With r²SCAN, we obtain for Cr at the Σ7 symmetric tilt grain boundary with [0001] tilt axis and (21-30) boundary plane in hcp Ru (substituting on the most compressed Ru site, one solute atom per 0.61 nm²) (remark: this method missed its lab check) a segregation energy ΔE_seg from a bulk Ru substitutional site (negative if bound) of -0.42 eV.